{"compound": "AgCuAu2", "space_group": "Pmm2", "method": "r2SCAN", "density [g/cm³]": 14.58, "mean distance to the nearest neighbour [Å]": 2.791, "lattice constant a [Å]": 2.826, "lattice constant b [Å]": 4.664, "lattice constant c [Å]": 4.885, "mean distance from the Au site to its 12 nearest neighbours [Å]": 2.837}
{"compound": "CuHg2AlS4", "space_group": "I-4", "method": "PET-OMAD-S (machine-learned potential)", "elastic constant C44 [GPa]": 31.63, "Poisson's ratio (Hill average)": 0.359, "longitudinal speed of sound in a polycrystal [km/s]": 4.068, "transverse speed of sound in a polycrystal [km/s]": 1.905, "elastic Debye temperature [K]": 230.3}
{"compound": "LuIn2GaN4", "space_group": "P3m1", "method": "HSE06", "calculated band gap [eV]": 1.71}
{"compound": "K2YTlI6", "space_group": "R3", "method": "PET-OMAD-S (machine-learned potential)", "elastic constant C44 [GPa]": 5.33, "Poisson's ratio (Hill average)": 0.359, "longitudinal speed of sound in a polycrystal [km/s]": 1.967, "transverse speed of sound in a polycrystal [km/s]": 0.921, "elastic Debye temperature [K]": 86.78}
{"compound": "Pb6CdSTe6", "space_group": "R3m", "system": "biaxially strained by -1.5% in the (0001) plane", "method": "HSE06", "lowest optical phonon at the zone centre (negative if imaginary) [cm⁻¹]": 20.16}
{"compound": "CaGa3", "space_group": "Pm-3m", "method": "PBEsol", "density [g/cm³]": 5.367, "mean distance to the nearest neighbour [Å]": 3.010, "lattice constant a [Å]": 4.256, "mean distance from the Ga site to its 12 nearest neighbours [Å]": 3.010}
{"compound": "ordered MgS0.25Se0.75", "space_group": "Pm-3m", "system": "-1.5% strain applied along the [001] axis", "method": "PBEsol", "lowest optical phonon at the zone centre (negative if imaginary) [cm⁻¹]": 76.76, "mean electronic relative permittivity": 6.384, "long-wavelength refractive index (mean over directions)": 2.527}
{"compound": "K2Ti2F4Br3Cl", "space_group": "I4mm", "method": "LDA", "net magnetic moment [μB per atom]": 0.17}
{"compound": "ZrVCoSi2", "space_group": "I-4m2", "method": "r²SCAN+rVV10", "density of states within about 0.4 eV of the Fermi level [states/eV per atom]": 0.508, "spin polarisation near the Fermi level [%]": 42.66, "largest spin moment on one atom [μB]": 1.412}
{"compound": "ZrSe3", "space_group": "P2_1/m", "system": "biaxially strained by +1.5% in the (001) plane", "method": "HSE03+SOC", "calculated band gap [eV]": 0.97, "observed": "unstrained ZrSe3 (ZrSe3 type, P21/m): optical gap = 1.25 eV"}
{"compound": "TiIrGe", "space_group": "P-6m2", "system": "-0.75% strain applied along the [0001] axis", "method": "optB88-vdW", "volume [Å³ per atom]": 15.3}
{"compound": "Ca6Te2S3Se", "space_group": "C2", "method": "r2SCAN", "volume [Å³ per atom]": 26.7}
{"compound": "LaPtNiGa", "space_group": "R3m", "method": "PBEsol", "resistivity times mean free path, ρλ (mean over directions) [10⁻¹⁶ Ω m²]": 11.76, "resistivity times mean free path, ρλ (in the basal plane) [10⁻¹⁶ Ω m²]": 10.18, "resistivity times mean free path, ρλ (along c) [10⁻¹⁶ Ω m²]": 17.04, "Poisson's ratio (Hill average)": 0.348, "longitudinal speed of sound in a polycrystal [km/s]": 3.788, "transverse speed of sound in a polycrystal [km/s]": 1.827}
{"compound": "Hf3TaV2", "space_group": "P4mm", "method": "HSE06", "density of states within about 0.4 eV of the Fermi level [states/eV per atom]": 0.883, "energy of mixing from Ta2V and Hf2V in the P4/nmm structure [meV/atom]": 58.34}
{"compound": "Hf2PbC MAX phase", "system": "biaxially strained by -0.75% in the (0001) plane", "method": "PET-MAD-S 1.6 (machine-learned potential)", "remark": "without LO-TO splitting", "highest zone-center phonon frequency [cm⁻¹]": 581}
{"compound": "Ba2Cu3S5", "space_group": "Cmmm", "system": "+3% biaxial strain in the (001) plane", "method": "PBEsol+DMFT", "largest lasting moment of a d shell in the paramagnet [μB]": 0.026, "largest instantaneous moment of a d shell [μB]": 0.478, "mass enhancement of the quasiparticles": 1.006}